Simulation summary

BEEF-vdW predicts that Ca substituting for Nd in tetragonal NdNi2P2 (I4/mmm, no. 139) (1-in-5 replacement) has a near-Fermi-level density of states (DOS, window half-width ≈ 0.4 eV) of 0.855 states/eV per atom, a spin polarization around the Fermi energy of 47.35 %, a cell spin magnetic moment of 13.05 μ_B and a maximum local spin moment of 3.015 μ_B.
HSE06 predicts that tetragonal Fe2ZnAl(100) surface (I-4m2, no. 119) (slab thickness = 7.2 Å) has a near-Fermi-level density of states (DOS, window half-width ≈ 0.2 eV) of 0.274 states/eV per atom, a spin polarization around the Fermi energy of 0.63 % and a maximum local spin moment of 3.131 μ_B.